DFT results

## bare TiN(100), reaction AcOH → OAc* + H* (by O-H scission, with the H going to the surface's N; AcOH = acetic acid), 1.16 nm² cell
rev-vdW-DF2//r2SCAN+rVV10 results
remark: not checked against measurements
reaction energy from the separated reactants to the adsorbed products: -1.57 eV